Calculated properties

We ran ωB97X-D3(BJ) on the gas-phase ligand exchange TaH3Cp2 + AlCl3 → TaH3CpCl + AlCpCl2 and found that its entropy of the singlet transition state for step 1 of 2 relative to the separated reactants at 298 K and 1 bar is -173.1 J/(mol K) and its ΔZPE‡ relative to separated reactants (singlet path, step 1 of 2) is 0.6 kJ mol⁻¹.

We ran ωB97X-D3(BJ) on PtF6 + In(CH3)3 → Pt(CH3)F5 + In(CH3)2F (gas-phase ligand exchange) and found that its transition-state entropy at 298 K and 1 bar relative to the separated reactants, triplet path, step 2 of 2 is -142.5 J/(mol K) and its ΔZPE‡ of step 2 of 2, triplet, vs. separated reactants is -10.2 kJ mol⁻¹.